## hexagonal Ti3SiC2 in P63/mmc, vacancy-mediated Os diffusion, replacing silicon, with a silicon-site vacancy as its partner
optB86b-vdW on r2SCAN geometries results
remark: the same calculation in r2SCAN missed its lab check
Ea for diffusion at constant cv: 0.70 eV

## cubic HfN in Fm-3m, vacancy-mediated Bi diffusion, replacing nitrogen, with a nitrogen-site vacancy as its partner
PBEsol on r2SCAN geometries results
remark: the same calculation in r2SCAN missed its lab check
Ea for diffusion at constant cv: 2.83 eV

## cubic Al3Sc in Pm-3m, vacancy-mediated Os diffusion, replacing aluminum, with an aluminum-site vacancy as its partner
DFT (r2SCAN) results
remark: this method missed its lab check
Ea for diffusion at constant cv: 2.35 eV

## cubic TiN in Fm-3m, vacancy-mediated Sn diffusion, replacing nitrogen, with a nitrogen-site vacancy as its partner
PBEsol on r2SCAN geometries results
remark: the same calculation in r2SCAN missed its lab check
Ea for diffusion at constant cv: 2.85 eV

## hexagonal Ti2AlN in P63/mmc, vacancy-mediated Mg diffusion, replacing aluminum, with an aluminum-site vacancy as its partner
DFT (r2SCAN) results
remark: this method missed its lab check
Ea for diffusion at constant cv: 0.85 eV

## tetragonal TiAl3 in I4/mmm, vacancy-mediated Sb diffusion, replacing aluminum, with an aluminum-site vacancy as its partner
optB86b-vdW on r2SCAN geometries results
remark: the same calculation in r2SCAN missed its lab check; an upper bound
Ea for diffusion at constant cv: 0.48 eV

## tetragonal Ru2Al3 in I4/mmm, vacancy-mediated Ga diffusion, replacing ruthenium, with a ruthenium-site vacancy as its partner
PBEsol on r2SCAN geometries results
remark: the same calculation in r2SCAN missed its lab check; an upper bound
Ea for diffusion at constant cv: 2.90 eV

## cubic IrAl in Pm-3m, vacancy-mediated Fe diffusion, replacing iridium, with an iridium-site vacancy as its partner
optB86b-vdW on r2SCAN geometries results
remark: the same calculation in r2SCAN missed its lab check; may not be converged with the cell's size; an upper bound
Ea for diffusion at constant cv: 4.50 eV